First-principles data

compound, case, functional, remark, result
single Ni vacancy on Si-terminated NiSi(101) (MnP type), "topmost atoms moved to the most favorable positions found, as-cut periodicity retained", r2SCAN + transition-state theory with r2SCAN vibrations, this method missed its lab check on pure metals' adatoms; a lower path may exist; may depend on the cell's size; this form of the face wouldn't be stable in equilibrium, log10[D_d (cm²/s)] along [010] at T = 300 °C -17.6
organosilicate glass (SiCOH) with CH2 as a quarter of its bridges (modelled as Si32C16O48H32), "reaction Si-C + H2 → Si-H + H-C of one molecule with one Si-C bond, at one 1.86 Å bond picked as typical, with the attacked Si bonded to 2 O and 2 C, and the leaving C to 2 H and 2 Si at angles of 107°, 110° and 115° to the bond", transition-state theory on r2SCAN+rVV10, not checked against measurements; the glass is a bond-switching model; other bonds change too; no tunnelling or back reaction, "decadic logarithm of the kinetic prefactor in s⁻¹ with the zero-point vibrational term at 25 °C 10.9; log₁₀ of the elementary-step rate constant in s⁻¹ once the molecule has reached the bond, at 400 °C -11.3; decadic logarithm of the rate in s⁻¹, normalised per bond, with the dissolved molecules in equilibrium with 1 bar of gas at 400 °C -16.0; decadic logarithm of the kinetic prefactor in s⁻¹ with the zero-point vibrational term at 400 °C 10.9; log₁₀ of the elementary-step rate constant in s⁻¹ once the molecule has reached the bond, at 900 °C -2.0; decadic logarithm of the rate in s⁻¹, normalised per bond, with the dissolved molecules in equilibrium with 1 bar of gas at 900 °C -6.5"
Si(OH)₂(CH₃)(OSiH₃) + HCl reaction yielding SiCl(OH)₂(CH₃) + SiH₃(OH) in water, "1 mol dm⁻³ in pure water, undissociated forms, no explicit solvent", ωB97M-V/SMD//B3LYP-D4, checked against only a few measurements, Gibbs free energy of reaction at 25 °C 8.1 kJ mol⁻¹; reaction electronic energy 9.4 kJ mol⁻¹
"Ti:HfO₂ in the antipolar Pbca phase, 37.5 cation% Ti", "fully relaxed, single Hf₂₀Ti₁₂O₆₄ SQS", PBEsol, not checked against measurements, relative energy (monoclinic phase = 0) 82.3 meV per formula unit
amorphous HfO₂ surface with an OH density of 6.7 nm⁻², "reaction AlMe2(OiPr) → AlMe(OiPr)* + Me* (AlMe2(OiPr) = isopropoxodimethylaluminium), A = 1.19 nm² per cell", rev-vdW-DF2//r2SCAN+rVV10, r2SCAN+rVV10 missed its lab check on barriers; includes a rearrangement of the surface; one patch of a glass that a learned potential made, activation energy from the adsorbed state 0.85 eV
clean anatase TiO₂(101), "top Ti atom (originally bonded to 5 O) carrying 2 Me2amd (the surface has 2 H on its O atoms; Me2amd = N,N'-dimethylacetamidinate), surface area of 1.55 nm² per cell", r2SCAN+rVV10, a state may be metastable, QTAIM charge of the Ti atom 2.23 e; Σq_Bader over the ligands -0.87 e; displacement of the Ti atom toward the vacuum 1.61 Å; d_min(Ti–surface) 1.87 Å; number of surface bonds retained by the Ti atom 3
(0001) surface of AlN with 3/4 of the first-layer aluminum atoms bonded to OH and 1/4 to H₂O, "etch step *Al + *OH + HF(g) + NH3(g) → *Al-F + H2O(g) + NH3(g) (HF turning OH into H2O, with NH3 as the proton's relay), simulation cell of 1.00 nm²", HSE06-D3(BJ)//r2SCAN+rVV10, "not checked against measurements; other bonds change too; the polar slab has an unscreened field; the surface is metastable, as it has a lower form", energy of the separated products relative to the separated reactants -0.23 eV; reaction energy from separated reactants to adsorbed products -1.51 eV
breakup of surface-bound CCCCC into adsorbed CCCC and a C adatom on the ruthenium/silicon-terminated (110) face of RuSi with the CsCl crystal structure, -, harmonic transition-state theory on r2SCAN+rVV10//rev-vdW-DF2, the same calculation in rev-vdW-DF2 missed its lab check on barriers, log10 of the forward rate constant in s⁻¹ at 200 °C -4.9; log10 of the forward rate constant in s⁻¹ at 300 °C -1.8; log10 of the forward rate constant in s⁻¹ at 400 °C 0.3
reaction GeCl₂(OH)(g) → GeCl₂(g) + OH(g), -, PBE0-D3(BJ)//ωB97X-D3(BJ), not checked against measurements, D_0 2.19 eV
a-InGaZnO₄ model prepared by cooling at 270 K/ps, "O atom (bonded to 3 In at 2.00 to 2.10 Å), quenched structure 3, no defects", r2SCAN, such values missed their lab check; a learned potential made the glass, electric quadrupole coupling constant C_Q of the O-17 nucleus 6.13 MHz; asymmetry η_Q of the quadrupole coupling tensor 0.45
reaction Mo(C₆H₆)(CO)₃(g) → Mo(CO)₃(g) + C₆H₆(g), -, ωB97M-V//ωB97X-D3(BJ), not checked against measurements, D_0 2.65 eV
"initially bare TiN(100), then modified (N replaced by 3 F: 2.8 per nm²)", "recoil ejection of F from the surface, outermost F atom with 2 F-Ti bonds to the surface, recoil along the outward surface normal, 0.71 nm² cell, 0 K", r2SCAN molecular dynamics, not checked against measurements; the fragment may still share charge with the slab where its flight was stopped, estimated asymptotic outward kinetic energy of F for an initial recoil energy of 9.757 eV 0.66 eV